| crystal | case | functional | indium-115 quadrupole coupling constant eQV_zz/h [MHz] | net spin within the atom's Voronoi cell [electrons] |
|---|---|---|---|---|
| bixbyite In2O3 | Mo_{In}–F_{i}, charge +1, spin 1/2, on the In site with 6 O at a mean 2.19 Å, about C1 symmetry, nucleus: In with 6 O at 2.17 to 2.31 Å, 3.75 Å from the atom with the most spin | DD-PBE0 on HSE06 geometries | 180 | 0.004 |